Computed values

* FeCoMn4 (P21/m, #11): PBEsol (remark: doubtful) magnetic moment 0.06 μB per atom
* CoPdSi4 (R-3m, #166), (11-20) slab, thickness t = 7.7 Å: GAM work function 4.79 eV
* Cu3In (I4/mmm, #139): r2SCAN lattice constant a 3.842 Å, lattice constant c 14.98 Å, density 9.177 g/cm³, mean distance to the nearest neighbour 2.662 Å, shortest distance between two atoms 2.655 Å
* GeTe (P4/m, #83), (110) slab, thickness t = 13.8 Å: AM05 work function 4.29 eV; vs measured: GeTe (R3m): work function 4.8 eV (2e+20 carriers per cm³, p-type, from Al-Al2O3-GeTe junction, tunnelling)
* RuPtNiAl3 (P4mm), (110) surface, 6.4 Å film: r2SCAN surface energy 1.73 J/m²
* KIrSe2 (R-3m, #166), (11-20) slab, thickness t = 9.7 Å: r2SCAN theoretical smallest direct gap 0.485 eV
* WMo8 (I4/mmm, #139), neutral oxygen in an interstitial position, 27 atoms/cell: HSE06 density of states within about 0.4 eV of the Fermi level 0.483 states/eV per atom
* Mg3Cd2BeS3Te3 (Cm, #8): r2SCAN density 4.065 g/cm³, mean distance to the nearest neighbour 2.451 Å, lattice constant a 15.87 Å, lattice constant b 4.260 Å, lattice constant c 9.823 Å, β of the conventional cell 104.9 °
* TiHf2NbC4 (P2/m, #10): r2SCAN lattice constant a 5.533 Å, lattice constant b 3.202 Å, lattice constant c 5.542 Å
* L12 Fe3Pt (Pm-3m), Sb substituting for Fe, 1 in 24: PBEsol density of states within about 0.4 eV of the Fermi level 1.162 states/eV per atom, spin polarisation near the Fermi level -25.88 %, net spin moment of the cell 60.32 μB, largest spin moment on one atom 2.695 μB
* Y6Se2S3 (P-1), neutral Y vacancy (next to 3 S and 3 Se), 33-atom cell, from the pure elements: LDA (remark: doubtful: it includes the strain energy of another functional's geometry) formation energy 2.15 eV
* Hf3TaRh2 (P4/mmm, #123): PBEsol lowest optical phonon at the zone centre (negative if imaginary) 66.08 cm⁻¹
* ZrNi5Al4 (P4/mmm), neutral Zr vacancy, 40-atom cell: HSE06 density of states within about 0.4 eV of the Fermi level 0.363 states/eV per atom
* CrB-type NiB, nickel-site tin, 1-in-12 replacement: r2SCAN substitution energy 5.42 eV
* HfCoGe2 (P4/nmm, #129), hafnium-site scandium, 1-in-8 replacement: HSE06 substitution energy -0.24 eV
* pyrite-type SnO2 (Pa-3, #205), tin-site iridium, 1-in-8 replacement: DD-r²SCANH net spin moment of the cell 1.001 μB
* La3Ag2Zn (P4/mmm, #123): r²SCAN+SOC volume 27.3 Å³ per atom
* UIr2Si2 (I4/mmm, #139), uranium-site strontium, 1-in-6 replacement: PBEsol lattice constant a 4.019 Å, lattice constant c 9.985 Å, mean distance from the doped site to its 16 nearest neighbours 3.163 Å, change in volume per atom 1.295 %
* PbC4O4 (I41/amd, #141), neutral oxygen self-interstitial, 36 atoms/cell: HSE06 largest shift of a host atom 0.370 Å
* TlPS3 (Immm), (110) surface, 10.2 Å film: optB88-vdW (remark: doubtful: it includes the strain energy of another functional's geometry) surface energy 0.20 J/m²
* HfZrC (P3m1, #156), carbon-site oxygen, 1-in-9 replacement: r²SCAN+D3(BJ)-ATM density of states within about 0.4 eV of the Fermi level 0.716 states/eV per atom
* Mn5Fe2Ni3 (P4/mmm): LDA magnetic moment 1.85 μB per atom
* Ti4TaRu5 (P4/mmm, #123): PBEsol volume 14.4 Å³ per atom
* GaSc2N3 (Imm2, #44): r2SCAN volume 13.5 Å³ per atom
* Ti3Zn2O (P4132), Al substituting for Zn, 1 in 8: r2SCAN lattice constant a 6.811 Å, mean distance from the doped site to its 12 nearest neighbours 2.772 Å, change in volume per atom 0.483 %
* ordered BaMg0.5Zn1.5Si2 (P-4m2, #115), zinc-site indium (4-fold site), 1-in-12 replacement: PET-OMat-S (machine-learned potential) substitution energy 0.00 eV
* VPdAu (I4mm, #107), (110) slab, thickness t = 13.6 Å: PBEsol (remark: doubtful) magnetic moment 0.16 μB per atom
* ordered MgSe0.5Te0.5 (R-3m, #166), (11-20) slab, thickness t = 12.1 Å: HSE06 theoretical smallest direct gap 1.638 eV
* Y2Pd6B (R-3m, #166), (10-11) slab, thickness t = 9.7 Å: mBEEF (remark: doubtful) density of states within about 0.2 eV of the Fermi level 0.333 states/eV per atom
* Pd14ZnAl (P4/mmm): r²SCAN-L density of states within about 0.4 eV of the Fermi level 1.099 states/eV per atom
* SnPt2S2Se4 (Cm, #8), neutral tin-on-platinum antisite (next to 6 Se), 36 atoms/cell: optB88-vdW theoretical widest gap near the Fermi level 0.587 eV, theoretical gap between filled and empty levels 0.587 eV
* W5Mo (P4/mmm, #123): r2SCAN lattice constant a 3.168 Å, lattice constant c 9.482 Å